Simulation summary

Compound & Space group & Theory & Volume [Å³ per atom] \\
\hline
rhombohedral Cu$_3$AsSe$_3$S & R3m & LDA & 19.9 \\